{"formula": "Sc2Ag", "sg": "I4/mmm", "xc": "r²SCAN", "spectral reflectance at 589 nm [%]": 53.13, "n at 589 nm": 1.916, "extinction coefficient κ (λ = 589 nm)": 2.802, "n at 193 nm": 1.872, "extinction coefficient κ (λ = 193 nm)": 1.633}
{"formula": "NaCd4Bi3", "sg": "P4/mmm", "xc": "PBEsol", "spectral reflectance at 589 nm [%]": 51.46, "n at 589 nm": 3.620, "extinction coefficient κ (λ = 589 nm)": 2.913, "n at 193 nm": 0.471, "extinction coefficient κ (λ = 193 nm)": 1.742}
{"formula": "Cd3HgS3Se", "sg": "P4/mmm", "xc": "WC", "spectral reflectance at 589 nm [%]": 34.12, "n at 589 nm": 3.727, "n at 193 nm": 1.208, "extinction coefficient κ (λ = 193 nm)": 1.739}
{"formula": "Cd3ZnS3Te", "sg": "Amm2", "xc": "PBEsol", "spectral reflectance at 589 nm [%]": 32.57, "n at 589 nm": 3.526, "extinction coefficient κ (λ = 589 nm)": 0.659, "n at 193 nm": 1.339, "extinction coefficient κ (λ = 193 nm)": 2.061}
{"formula": "Cs2PdCdBr6", "sg": "I4/mmm", "xc": "LDA", "spectral reflectance at 589 nm [%]": 23.69, "n at 589 nm": 2.635, "extinction coefficient κ (λ = 589 nm)": 0.775, "n at 193 nm": 2.022, "extinction coefficient κ (λ = 193 nm)": 0.786}
{"formula": "GaAlO3", "sg": "Pnma", "xc": "HSE06+BSE", "spectral reflectance at 589 nm [%]": 10.85, "n at 589 nm": 1.983}
{"formula": "PtNi3SiGe", "sg": "P-6m2", "case": "keeping the CoNi3SiGe lattice", "xc": "r²SCAN", "spectral reflectance at 589 nm [%]": 51.29, "n at 589 nm": 2.374, "extinction coefficient κ (λ = 589 nm)": 2.848, "n at 193 nm": 2.102, "extinction coefficient κ (λ = 193 nm)": 1.840}
{"formula": "NbCo2Ag", "sg": "Pm-3m", "xc": "PBEsol", "spectral reflectance at 589 nm [%]": 63.75, "extinction coefficient κ (λ = 589 nm)": 4.293, "n at 193 nm": 1.139}
{"formula": "BaHfPb2O6", "sg": "F-43m", "xc": "HSE06+BSE", "spectral reflectance at 589 nm [%]": 17.33, "n at 589 nm": 2.426}
{"formula": "LaCo2SiN", "sg": "Cmcm", "xc": "r²SCAN", "spectral reflectance at 589 nm [%]": 53.83, "n at 589 nm": 2.645, "extinction coefficient κ (λ = 589 nm)": 3.103, "n at 193 nm": 1.909, "extinction coefficient κ (λ = 193 nm)": 1.734}
{"formula": "MgCu3", "sg": "Pmmn", "xc": "TM", "spectral reflectance at 589 nm [%]": 80.95, "extinction coefficient κ (λ = 589 nm)": 3.946, "n at 193 nm": 0.904, "extinction coefficient κ (λ = 193 nm)": 1.513}
{"formula": "NiAu2", "sg": "Cmmm", "case": "Cmmm order", "xc": "r²SCAN", "spectral reflectance at 589 nm [%]": 62.68, "n at 589 nm": 2.558, "extinction coefficient κ (λ = 589 nm)": 3.842, "n at 193 nm": 1.432, "extinction coefficient κ (λ = 193 nm)": 1.603}
{"formula": "Pt4NiCu5", "sg": "P4/mmm", "xc": "r²SCAN", "spectral reflectance at 589 nm [%]": 65.18, "n at 589 nm": 2.114, "extinction coefficient κ (λ = 589 nm)": 3.820, "n at 193 nm": 1.305, "extinction coefficient κ (λ = 193 nm)": 1.674}
{"formula": "Ti2TaAl3", "sg": "Cmmm", "xc": "PBEsol", "spectral reflectance at 589 nm [%]": 52.20, "n at 589 nm": 3.076, "extinction coefficient κ (λ = 589 nm)": 3.021, "n at 193 nm": 1.969, "extinction coefficient κ (λ = 193 nm)": 2.763}
{"formula": "Pb3HgTe4", "sg": "P4/mmm", "case": "under an applied pressure of 8 GPa", "xc": "LDA", "spectral reflectance at 589 nm [%]": 70.26, "extinction coefficient κ (λ = 589 nm)": 5.373, "n at 193 nm": 1.355, "extinction coefficient κ (λ = 193 nm)": 1.842}
{"formula": "Ta2ZrS2Se4", "sg": "P3m1", "xc": "r2SCAN+D3(BJ)", "spectral reflectance at 589 nm [%]": 24.11, "n at 589 nm": 2.782, "extinction coefficient κ (λ = 589 nm)": 0.599, "n at 193 nm": 2.145, "extinction coefficient κ (λ = 193 nm)": 2.047}